Compound; Space group; System; Theory; Remark; Result
polar orthorhombic ZrO2 (space group 29) with cation-site Ga at 6.25% and compensating O vacancies on 1.56% of the O sublattice; -; (001) layer biaxially strained by 0%, one Zr30Ga2O63 quasirandom cell, no configurational averaging; r2SCAN+rVV10; -; "mean BEC of Ga 3.50 e; mean BEC of Zr 5.34 e; mean BEC of O -2.65 e"
a-InGaZnO4 with interstitial H; -; mean value over samples; DD-PBE0; "a learned potential made the glass; not checked against measurements"; +1/-1 charge-state transition level measured downward from the CBM (each charge at its preferred site, non-hydride configurations excluded at -1) -0.45 eV
CaIrIn4; Pmma; r2SCAN-relaxed structure, b < c < a; r2SCAN+SOC + Boltzmann transport with a constant mean free path; the same calculation in r2SCAN missed its lab check; "ordinary R_H (B ∥ a, B → 0, 295 K) 8.16 ×10⁻¹⁰ m³/C; low-field ordinary Hall constant at 295 K for a field applied along the b direction (positive if hole-like) -0.854 ×10⁻¹⁰ m³/C; low-field ordinary Hall coefficient R_H at 295 K for B ∥ c 10.2 ×10⁻¹⁰ m³/C; ordinary ⟨R_H⟩ (295 K, B → 0, orientation average) 5.85 ×10⁻¹⁰ m³/C"
oxygen interstitial defect in amorphous In-Ga-Zn oxide of metal composition In:Ga:Zn = 10:1:1; -; at a site where it rests at charge 0 as a peroxide ion, with O bonded to Ga at 1.86 Å, In at 2.40 Å, and O bonded to Zn at 2.19 Å, In at 2.20 Å, In at 2.22 Å, Fermi level at the conduction band minimum, against ½O2; DD-PBE0; "a learned potential made the glass; not checked against measurements, and a related check on crystals missed; a single hole may be bound too weakly; one site in one model"; defect formation energy E^f[X^q] for q = -1 -0.39 eV